Calculated properties

Crystal  Space group  lab value  Method  Theoretical bandgap [eV]
NaMn2Te3  P-3m1  -  r²SCAN  0.00
Cu2Nb4O11  Cc  -  r²SCAN+U  1.78
MnAl6  Cmcm  band gap = 0 eV (metallic, no gap)  r²SCAN  0.00
BeAs2  C2/c  -  HSE06  1.01
Nb2Au3Cu3Se8  R3m  -  r²SCANh  1.81
Ti8NiSr18O36  Fmmm  -  HSE06  2.79
Zr2Co2SnTe  R3m  -  HSE06  1.37
PdSiSe  Pca2_1  -  HSE06  0.40
Ru2ZrGe  Fm-3m  -  HSE06  0.64
In2K2TeS3  C2/c  -  r²SCAN+rVV10  2.14
SiSeS  I4_1/a  -  r²SCAN  3.30
FeGa2N3  I-4m2  -  HSE06  3.24